Simulation summary

Formula, Symmetry, System, Functional, Remark, Result
RbCaAs, P4/nmm, at 600 K, r2SCAN+rVV10, -, cubic-to-harmonic force ratio in percent at classical thermal displacements 28; percent of heat-carrying phonon scattering due to four-phonon processes 26; tunnelling contribution as a percentage of thermal conductivity 12
manganese thiophosphate, "P3̄1m, No. 162", temp. 600 K, r2SCAN+rVV10, -, upper cut-off frequency enclosing 50% of the integrated spectral thermal conductivity κ(ω) for 100 nm grains 55 cm-1; upper cut-off frequency enclosing 90% of the integrated spectral thermal conductivity κ(ω) for 100 nm grains 109 cm-1
LiMnBO3, P-6, -, r2SCAN+U, -, enthalpy of formation -2.44 eV atom⁻¹
BaZrN₂, "P4/nmm, No. 129", -, r2SCAN, -, linear thermal expansion coefficient α_a at 300 K 7.0 ppm/K; thermal expansion coefficient along the b axis at 300 K 7.0 ppm/K; lattice thermal expansion coefficient (1/c)(dc/dT) at 300 K 9.6 ppm/K
Na₄UO₅, "I4/m, No. 87", temp. 600 K, r2SCAN, -, κ_L ∥ a (within one 100 nm grain) 1.7 W m⁻¹ K⁻¹; lattice thermal conductivity along the b axis within a single 100 nm grain 1.7 W m⁻¹ K⁻¹; phonon thermal conductivity in the c direction inside one 100 nm grain 2.7 W m⁻¹ K⁻¹
Pb₃TiO₅, "P2₁, No. 4", negative charge carriers (e⁻), r2SCAN with spin–orbit coupling, -, absolute Seebeck coefficient S(T = 300 K) at doping level N = 1e+18 cm⁻³ -605 μV K⁻¹; absolute Seebeck coefficient S(T = 300 K) at doping level N = 1e+19 cm⁻³ -408 μV K⁻¹; absolute Seebeck coefficient S(T = 300 K) at doping level N = 1e+20 cm⁻³ -222 μV K⁻¹; absolute Seebeck coefficient S(T = 300 K) at doping level N = 1e+21 cm⁻³ -65 μV K⁻¹
caesium platinide, "P6₃/mmc, No. 194", negative charge carriers (e⁻), r2SCAN with spin–orbit coupling, -, peak thermoelectric power factor per relaxation time at 300 K 47 ×10¹⁰ W/(m K² s); peak thermoelectric power factor per relaxation time at 600 K 86 ×10¹⁰ W/(m K² s); peak thermoelectric power factor per relaxation time at 900 K 110 ×10¹⁰ W/(m K² s)
Ba6PtS5, C2/m, electrons, r2SCAN with spin–orbit coupling, -, absolute Seebeck coefficient S(T = 900 K) at doping level N = 1e+18 cm⁻³ -766 μV K⁻¹; absolute Seebeck coefficient S(T = 900 K) at doping level N = 1e+19 cm⁻³ -567 μV K⁻¹; absolute Seebeck coefficient S(T = 900 K) at doping level N = 1e+20 cm⁻³ -368 μV K⁻¹; absolute Seebeck coefficient S(T = 900 K) at doping level N = 1e+21 cm⁻³ -166 μV K⁻¹
Hf6Al2N, Fm-3m, -, r2SCAN, -, phonon contribution to the Helmholtz free energy (T = 50 K) 33 meV atom⁻¹; phonon contribution to the Helmholtz free energy (T = 100 K) 28 meV atom⁻¹; phonon contribution to the Helmholtz free energy (T = 200 K) 8 meV atom⁻¹; phonon contribution to the Helmholtz free energy (T = 298 K) -23 meV atom⁻¹; phonon contribution to the Helmholtz free energy (T = 600 K) -160 meV atom⁻¹; phonon contribution to the Helmholtz free energy (T = 1000 K) -401 meV atom⁻¹
β-pentalithium aluminate, -, -, r2SCAN, -, Li RMS displacement per axis at 298 K 0.103 Å; Al RMS displacement per axis at 298 K 0.067 Å; O RMS displacement per axis at 298 K 0.079 Å
Ag₂ZnGeTe₄, "I4̄, No. 82", negative charge carriers (e⁻), r2SCAN with spin–orbit coupling, "The undoped crystal's own electrons and holes change the coefficient by 10 μV/K or more up to 10¹⁸ per cm³ at 600 K and up to 10¹⁹ at 900 K, and the second set's often at heavier doping and lower temperature too. Those values hang on the gap, and on giving electrons and holes the same relaxation time. r2SCAN usually makes a gap too narrow. HSE06 gives these bands a gap of 0.72 eV", absolute Seebeck coefficient S(T = 300 K) at doping level N = 1e+18 cm⁻³ -301 μV K⁻¹; absolute Seebeck coefficient S(T = 300 K) at doping level N = 1e+19 cm⁻³ -179 μV K⁻¹; absolute Seebeck coefficient S(T = 300 K) at doping level N = 1e+20 cm⁻³ -73 μV K⁻¹; absolute Seebeck coefficient S(T = 300 K) at doping level N = 1e+21 cm⁻³ -30 μV K⁻¹
CuSbS₃, "R3̄, No. 148", -, r2SCAN+rVV10, -, phonon contribution to the Helmholtz free energy (T = 50 K) 39 meV atom⁻¹; phonon contribution to the Helmholtz free energy (T = 100 K) 36 meV atom⁻¹; phonon contribution to the Helmholtz free energy (T = 200 K) 20 meV atom⁻¹; phonon contribution to the Helmholtz free energy (T = 298 K) -6 meV atom⁻¹; phonon contribution to the Helmholtz free energy (T = 600 K) -126 meV atom⁻¹; phonon contribution to the Helmholtz free energy (T = 1000 K) -345 meV atom⁻¹
CuVF₆, "P1̄, No. 2", -, r2SCAN, -, formation energy relative to the convex hull 0.0 meV atom⁻¹; crystal binding energy relative to isolated atoms 4.39 eV atom⁻¹; volumetric mass density 3.91 g/cm3
LiCo2O4, P2/m, at 300 K, r2SCAN+U, -, upper cut-off frequency enclosing 50% of the integrated spectral thermal conductivity κ(ω) for 100 nm grains 191 cm-1; upper cut-off frequency enclosing 90% of the integrated spectral thermal conductivity κ(ω) for 100 nm grains 381 cm-1
CuSnF₆, "P1̄, No. 2", -, r2SCAN, -, axial strain ε_a (%) at a volume strain of 1% 0.45; axial strain ε_b (%) at a volume strain of 1% 0.61; percentage change in lattice constant c for a volume change of 1% 0.10
platinum(IV) selenide, "R3̄m, No. 166", negative charge carriers (e⁻), HSE06 with spin–orbit coupling, -, absolute Seebeck coefficient S(T = 900 K) at doping level N = 1e+18 cm⁻³ -340 μV K⁻¹; absolute Seebeck coefficient S(T = 900 K) at doping level N = 1e+19 cm⁻³ -493 μV K⁻¹; absolute Seebeck coefficient S(T = 900 K) at doping level N = 1e+20 cm⁻³ -326 μV K⁻¹; absolute Seebeck coefficient S(T = 900 K) at doping level N = 1e+21 cm⁻³ -147 μV K⁻¹
monoclinic lanthanum monosilicate, -, "O 1s level, reference: IrO2, in space group 136", r2SCAN, -, binding energy below the valence band edge 528.14 eV; shift in binding energy -1.86 eV; initial-state BE shift -3.84 eV; final-state contribution to the CLS 1.98 eV
Ga2Te5, Cmc21, electrons, HSE06 with spin–orbit coupling, -, absolute Seebeck coefficient S(T = 900 K) at doping level N = 1e+18 cm⁻³ -609 μV K⁻¹; absolute Seebeck coefficient S(T = 900 K) at doping level N = 1e+19 cm⁻³ -447 μV K⁻¹; absolute Seebeck coefficient S(T = 900 K) at doping level N = 1e+20 cm⁻³ -250 μV K⁻¹; absolute Seebeck coefficient S(T = 900 K) at doping level N = 1e+21 cm⁻³ -69 μV K⁻¹
KLuS2, R-3m, at 300 K, r2SCAN, -, upper cut-off frequency enclosing 50% of the integrated spectral thermal conductivity κ(ω) for 100 nm grains 73 cm-1; upper cut-off frequency enclosing 90% of the integrated spectral thermal conductivity κ(ω) for 100 nm grains 137 cm-1
Ba₂MgC₆O₆N₆, "R3̄, No. 148", temp. 600 K, r2SCAN, -, lattice contribution to the thermal conductivity parallel to a 2.2 W m⁻¹ K⁻¹; lattice thermal conductivity along the b axis 2.2 W m⁻¹ K⁻¹; κ_lat (c axis) 1.5 W m⁻¹ K⁻¹
Ca₄As₂Te, "Fd3̄m, No. 227", temp. 300 K, r2SCAN+rVV10, -, phonon frequency below which 50% of the heat is carried 38 cm-1; phonon frequency below which 90% of the heat is carried 105 cm-1
ZrTiN₂, "R3̄m, No. 166", -, r2SCAN, -, average second-order on-site IFC of Zr atoms 253 N/m; average second-order on-site IFC of Ti atoms 149 N/m; average second-order on-site IFC of N atoms 207 N/m
CuMgP4O12, C2/c, at 600 K, r2SCAN, -, cubic-to-harmonic force ratio in percent at classical thermal displacements 19; percent of heat-carrying phonon scattering due to four-phonon processes 27; tunnelling contribution as a percentage of thermal conductivity 53
potassium tetracyanidocuprate(I), "R3c, No. 161", -, r2SCAN, -, K RMS displacement per axis at 298 K 0.188 Å; Cu RMS displacement per axis at 298 K 0.162 Å; C RMS displacement per axis at 298 K 0.165 Å; N RMS displacement per axis at 298 K 0.194 Å